- hydrogen-terminated Si(110) surface, reaction H* + H* → H2(g) (recombinative desorption) at two bonded surface atoms (Si-H and Si-H), 1.25 nm² slab cell: rev-vdW-DF2//r²SCAN+rVV10 (remark: r2SCAN+rVV10 missed its lab check on barriers) activation barrier 2.70 eV, reverse barrier (from the adsorbed products) 0.75 eV
- Pt/1H-MoS$_{2}$ free-standing monolayer with two adjacent top-face S monovacancies (one Pt atom), deposited from above, final relaxed position, 79 atoms in the periodic sheet: r²SCAN+rVV10 highest filled level relative to the vacuum (on the atom's side) -5.84 eV, lowest empty level relative to the vacuum (on the atom's side) -4.78 eV
- reaction SnCl$_{3}$(NiPr$_{2}$)(g) + e⁻ → SnCl$_{3}$⁻(g) + NiPr$_{2}$(g): r²SCAN-D4//ωB97X-D3(BJ) (remark: not checked against measurements) thermochemical threshold energy at 0 K -1.78 eV
- cubic Ni$_{3}$Si (Pm-3m), $\mathrm{v_{Ni}}$: PBEsol (remark: the same calculation in r2SCAN missed its lab check on diffusion in compounds) effective formation energy (stoichiometric crystal at 300 °C) 1.58 eV
- CH$_{3}$CHC on Si-terminated C54-TiSi$_{2}$(111): optB88-vdW//rev-vdW-DF2 (remark: the same calculation in rev-vdW-DF2 missed its lab check) formation energy (against CH4(g) and H2(g)) 2.74 eV
- a single Zr adatom on Co(0001): r²SCAN+rVV10 (remark: this method missed its lab check on metal adatoms) adsorption energy from the free atom (negative if bound) -6.072 eV
- the aqueous cleavage of the Si-N bond of Si(OH)3-NH2 (a cluster model of silicon nitride) by H3PO4 with H3O⁺, 3 further explicit waters, etchant at 1 mol/L, its parts already together, associative path: LC-ωPBE-D3(BJ)/SMD//B3LYP-D4 (remark: this method missed its lab check) Gibbs energy of the reactant complex relative to the separated reactants (25 °C) -18.8 kJ/mol, Gibbs energy of the first transition state relative to the separated reactants (Si-O forms, 25 °C) -11.4 kJ/mol, Gibbs energy of the intermediate relative to the separated reactants (adduct, 25 °C) -45.2 kJ/mol, Gibbs energy of the second transition state relative to the separated reactants (Si-N breaks and H transfer, 25 °C) -16.5 kJ/mol, Gibbs energy of the product complex relative to the separated reactants (25 °C) -94.8 kJ/mol
- amorphous WO3 with 4.1 OH per nm² (a model of tungsten's native oxide), reaction O-H* + MoCl5 → O-MoCl4* + HCl at a full inhibitor layer of (dimethylamino)trimethylsilane (bound by SiMe3(NMe2) + H* → SiC3H9* + C2H7N; 2.7 per nm²), 1.46 nm² cell: rev-vdW-DF2//r²SCAN+rVV10 (remark: not checked against measurements; from a constrained structure, not a true saddle; may be too low, as electrons probably enter the slab's coarsely sampled conduction band; one patch of a glass that a learned potential made; the true top may be higher) transition-state energy (relative to the separated reactants) 2.01 eV, activation barrier (from the adsorbed state) 2.45 eV, shift of the transition-state energy by the inhibitor (inhibited less uninhibited surface, each at its best site) 2.11 eV
- the gas-phase reaction ZnMe(NHEt) → ZnMe(NH2) + C2H4: ωB97M-V//PBE0-D3(BJ) (remark: not checked against measurements) reaction enthalpy at 298 K 59.7 kJ/mol, Gibbs energy of reaction at 298 K and 1 bar 15 kJ/mol, Gibbs energy of reaction at 500 K and 1 bar -18 kJ/mol, Gibbs energy of reaction at 700 K and 1 bar -50 kJ/mol
- a 3-atom Ti cluster on monolayer 1T-HfS2, lowest heaped or upright form: r²SCAN+rVV10 shortest Ti-Ti distance within the cluster 2.52 Å, shortest distance to a surface S atom 2.32 Å, net Bader charge on the cluster 2.05 e, net Hirshfeld spin moment on the cluster 2.6 μB, adhesion energy against the free cluster frozen in this shape (positive if bound) 6.18 eV
- gaseous BHMe, name: hydrido(methyl)boron: ωB97X-D3(BJ) zero-point energy 1.211 eV, lowest harmonic wavenumber 152 cm-1, highest harmonic wavenumber 3137 cm-1
- α-cristobalite SiO2(101) with 4.9 single silanols per nm², band of the Si-O stretch of OH bonded to Si (mixed with the bend of OH bonded to Si; motion of the slab's own bonds; 5 modes per cell) at the reacting site before the step O-H* + HfBr4 → O-HfBr3* + HBr, 1.6 nm² cell: rev-vdW-DF2 (remark: such values missed their lab check in r2SCAN+rVV10) harmonic wavenumber (intensity-weighted mean) 893 cm-1
- H-terminated InP(001)-(2×2), reaction Mg(C5H5)2(g) + H* → MgC5H5* + C5H6(g) (exchange with a surface group; the molecule's C atom bonds to the surface group's H atom, and the rest of the molecule stays on the surface) at a surface P atom, 1 H atom per dimer, A$_{cell}$ = 1.39 nm²: rev-vdW-DF2//r²SCAN+rVV10 (remark: not checked against measurements) adsorption energy before reaction (negative if bound) -0.79 eV, reaction energy (from the separated reactants to the separated products) 0.09 eV, reaction energy (from the separated reactants to the adsorbed products, before desorption) -0.32 eV, desorption energy of the gaseous product 0.41 eV
- gaseous MoO2HCl⁺, doublet, rearranged, cation of: chlorohydridodioxomolybdenum: ωB97X-D3(BJ) zero-point energy 0.484 eV, lowest harmonic wavenumber 128 cm-1, highest harmonic wavenumber 3791 cm-1
- the gas-phase dissociative electron attachment e⁻ + Ga(vinyl) → Ga⁻ + C2H3: r²SCAN-D4//ωB97X-D3(BJ) (remark: not checked against measurements; an atom's spin-orbit lowering may be too small) thermochemical threshold energy at 0 K 2.43 eV
- organosilicate glass (SiCOH) with CH2 as a quarter of its bridges (modelled as Si32C16O48H32), one HCl molecule, at one cell's bottleneck, in a ring of 9 Si, 3 C and 6 O atoms, centred 2.11 Å from the nearest atom of the undisturbed glass, closest contact H to O 1.87 Å: r²SCAN+rVV10 (remark: the glass is a bond-switching model; the top is approximate, as no saddle converged) length of the hop over the barrier 6.0 Å, largest net move of an atom of the glass in the hop over the barrier 1.6 Å, barrier of that single hop from its shallower side (at coarser settings) 0.60 eV, barrier of that single hop from its deeper side (at coarser settings) 0.89 eV
- amorphous Si$_{3}$N$_{4}$ film surface with NH$_{2}$ and NH site densities of 4.3 and 4.3 nm⁻², respectively, reaction N-H* + SiH3Cl → N-SiH2Cl* + H2, 1.16 nm² surface unit cell, gas-phase pressure of 10 Pa: transition-state theory on rev-vdW-DF2//r²SCAN+rVV10 (remark: this method missed its lab check on sticking probabilities; its edge-sharing tetrahedra may be unusually reactive; one patch of a glass that a learned potential made; other bonds change too; the slab has a lower form; with estimated vibrations) log10 of the rate constant of the reaction from the adsorbed state in s⁻¹ (250 °C) -0.7
- bare, unpassivated (0001) surface of the α polymorph of Al$_{2}$O$_{3}$, Cl atom (in Cl3Si; bonded to Si, and to Al of the surface) of reacted SiCl4 (split into Cl3Si (on Al and O) and Cl (on Al)), surface coverage 0.73 nm⁻²: r²SCAN on r²SCAN+rVV10 geometries (remark: other products may be lower) Bader charge of Cl (ground state) -0.76 e, Bader charge of Cl (with the core hole, counting its charge) -0.02 e, adsorbate's gain of Bader electrons with the core hole (which overstates the charge transfer) 0.15
- Cl atom loss from gaseous SbOCl$_{2}$ to form SbOCl: B2GP-PLYP-D3(BJ)//ωB97X-D3(BJ) (remark: not checked against measurements) bond dissociation energy at 0 K 1.49 eV
- bilayer of a-HfO$_{2}$ on top of a-Al$_{2}$O$_{3}$, O atom (bonded to 1 Al at 1.88 Å and 2 Hf at 2.05 to 2.16 Å; 2.8 Å from the defect's centre; 1.7 Å into the amorphous HfO2 from the interface) at an O vacancy (charge +2; 3.1 Å into the amorphous HfO2 from the interface) in a stack: r²SCAN ΔSCF on HSE06 geometries (remark: atoms' shifts narrowly missed their lab check; one small model of the interface) core-level O 1s binding-energy shift (relative to the same atom without the defect) 0.83 eV
- gas-phase reaction AlH2(nPr) → AlH + C3H8: CCSD(T)//PBE0-D3(BJ) (remark: not checked against measurements) reaction enthalpy at 298 K 99.6 kJ/mol
- GaN(0001) surface with 75% of the surface Ga sites terminated by OH and 25% by H$_{2}$O, band of the torsion of OH2 bonded to Ga (the 2nd highest in wavenumber of 3 such; one mode per cell), lateral cell size 1.0 nm²: PBEsol (remark: not checked against measurements; the slab has an unscreened polarization field; rough, from few k-points) infrared intensity (per cell, summed over both in-plane directions) 180 km/mol
- fcc Rh Σ9[1-10](111)/(-1-15) ATGB: PBEsol + Landauer transport (remark: the same calculation in r2SCAN missed its lab check) specific resistance 0.361 fΩ m², mean electron reflection probability (incident from the (111) grain) 43.2 %, mean electron reflection probability (incident from the (-1-15) grain) 47.0 %, Landauer conductance per area 1.249 ×10¹⁵ S/m²
- gaseous MoO2Cl(NMe2), name: chloro(dimethylamido)dioxomolybdenum: ωB97X-D3(BJ) O-Mo-O angle 112 degrees
- monoclinic HfO$_{2}$ (P2$_{1}$/c), ($\mathrm{Al_{Hf}}$ + $\mathrm{v_{O}}$) complex, charge +2, spin 1/2, on the O site with 3 Hf at a mean 2.08 Å, about C1 symmetry, nucleus: O with 1 Al at 1.85 Å and 2 Hf at 2.08 to 2.18 Å, 2.39 Å from the atom with the most spin: DD-PBE0 on HSE06 geometries isotropic ¹⁷O hyperfine coupling a -31.6 MHz, axial ¹⁷O hyperfine coupling b (A∥ = a + 2b) -20.3 MHz, quadrupole coupling eQVzz/h of ¹⁷O -2.55 MHz, net spin on the atom (in its Voronoi cell) 0.120 electrons
- gas-phase reaction In(tfac)3 → In(tfac)2 + tfac, tfac: trifluoroacetylacetonato: a collision-limit estimate on PBE0-D3(BJ) (remark: not checked against measurements) log10 of an upper bound on the high-pressure rate constant in s⁻¹ (200 °C) -19.0, log10 of an upper bound on the high-pressure rate constant in s⁻¹ (300 °C) -12.0, log10 of an upper bound on the high-pressure rate constant in s⁻¹ (400 °C) -7.0
- Si₂Ge≡Si• defect at the SiO$_{2}$/Si$_{0.5}$Ge$_{0.5}$(001) interface, Si$_{0.5}$Ge$_{0.5}$ pseudomorphic to Si, 0.8 Å into the Si0.5Ge0.5 from interface 2, total charge 0, reaction: Si• + H2 → Si-H + H: r2SCAN (remark: one path at one site in one model; the released atom ends up bonded, not free; only H's modes are counted; the same calculation in HSE06 missed its lab check) zero-point correction to the forward barrier (with hydrogen) -0.115 eV, zero-point correction to the forward barrier (with deuterium) -0.081 eV, zero-point correction to the reverse barrier (with hydrogen) -0.183 eV, zero-point correction to the reverse barrier (with deuterium) -0.129 eV, zero-point correction to the reaction energy (with hydrogen) 0.068 eV, zero-point correction to the reaction energy (with deuterium) 0.048 eV
- InSb (F-43m), As on In's site at the intrinsic stacking fault on (111), charge 0, relative to its site in the bulk: HSE06 on r²SCAN geometries (VASP) (remark: not checked against measurements; the reference site may not be converged) site energy (0.5 Å from the fault's middle towards the cation face, in hexagonal stacking) -0.029 eV, site energy (3.3 Å from the fault's middle towards the anion face, in hexagonal stacking) -0.005 eV
- 2L MoSe$_{2}$ (R-type, midpoint of the AbA BcB → AbA CaC path), atomic planes listed from the bottom, A/B/C for anions and a/b/c for cations: optB86b-vdW (remark: not checked against measurements; sensitive to the choice of valence shells) energy relative to AbA BcB stacking 16.81 meV per unit cell, interlayer spacing between the facing atomic planes 3.291 Å
- gaseous AsCl2(OEt), name: dichloro(ethoxy)arsine: ωB97M-V//ωB97X-D3(BJ) (remark: not checked against measurements; the ion is at best metastable) adiabatic ionization energy 9.86 eV
- P-doped amorphous SiO2 (PSG) with eight Si atoms for every P atom (simulation cell Si$_{32}$P$_{4}$O$_{74}$), reaction Si-O + H2O → Si-OH + H-O of one molecule with one Si-O bond, single typical site: bond length 1.62 Å, Si under attack with 4 O neighbors, departing O with 2 Si neighbors and a bond angle of 137°: r²SCAN on r²SCAN+rVV10 geometries (remark: the same calculation in r2SCAN+rVV10 missed its lab check on reaction energies; the glass is a bond-switching model; includes a lasting rearrangement of the glass) reaction energy (from the free gas and the empty glass, negative if favourable) 0.32 eV
- wurtzite BN, 180° domain wall, (10-10) wall plane, IDB* zigzag inversion domain boundary, -4% biaxial strain perpendicular to the c axis: HSE06 on r²SCAN+rVV10 geometries (remark: not checked against measurements; the path didn't fully converge) barrier for the whole wall to move one step 1873.6 mJ/m²